DFT results

r²SCAN+rVV10 run on Cl2/α-cristobalite SiO2(101), single-silanol density 4.9 nm⁻², adsorbed as the whole molecule, 0.61 per square nanometre (remark: this method missed its lab check) finished: adsorption energy (negative if bound) = -0.36 eV
rev-vdW-DF2 run on InMe3 adsorbed on θ-TaN(0001), with a full layer of NH in the places of the next N, coverage 1.12 per nm², intact (remark: not checked against measurements; an idealized termination) finished: adsorption energy (negative if bound) = -0.56 eV